First-principles data

LiCdF3 in Pm-3m
functional: PBE
calculated band gap: 2.6 eV

L10 NiCu
functional: WC
calculated band gap: 0.0 eV

Sc2InGaO6 in P-3m1, (0001) biaxial strain, ε = -1%
functional: PBE
calculated band gap: 2.4 eV

GeSSe in P1
functional: LDA
calculated band gap: 1.7 eV